Computed values

orthorhombic WMo4Ge10 [Fmmm], (0 0 1) slab, slab thickness = 11.7 Å
functional: hybrid DFT (HSE06)
vacuum work function: 4.20 eV

tetragonal dicobalt germanide (Co2Ge) [P4/nmm], (0 0 1) slab, slab thickness = 17.5 Å
functional: hybrid DFT (HSE06)
remark: doubtful
vacuum work function: 4.55 eV

tetragonal Rh4Ni3Ge [I4/mmm], (1 0 0) slab, slab thickness = 3.8 Å
functional: DFT (r2SCAN)
vacuum work function: 4.79 eV

ditungsten trinitride (W2N3), S incorporated on the N sublattice (3-fold site) in a sheet, 1 out of 21
functional: BEEF-vdW
remark: doubtful
vacuum work function: 7.25 eV